First-principles data

CaNa2I4 in No. 12 / GGA-PBEsol / mean distance between the sodium site and the 8 closest atoms: 3.375 Å
NaTiSe2 in No. 15 / r²SCAN / mean distance between the sodium site and the 8 closest atoms: 3.160 Å